{"formula": "tetragonal SnPbCa₂O₆", "sg": "P4/mmm", "xc": "DFT-PBEsol", "mass density [g cm⁻³]": 5.998, "mean distance to the closest neighbouring atom [Å]": 2.193, "a-axis lattice constant [Å]": 4.108, "cell parameter along the c axis [Å]": 8.236, "mean distance d_avg of the 12 nearest atoms from the Ca site [Å]": 2.908}